First-principles data

| crystal | space group | theory | heat of formation [eV/atom] |
|---|---|---|---|
| Y4ZnGe3 | P4/mmm | BLYP | -0.54 |